Computed values

cubic HfN in Fm-3m, cobalt on the nitrogen site (CoN) / r2SCAN / q_Bader(Co) -2.10 e / local magnetic moment on Co 0.0 Bohr magnetons / relaxation volume ΔV_rel 10.4 Å^3 / minimum Co-Hf distance 2.33 Å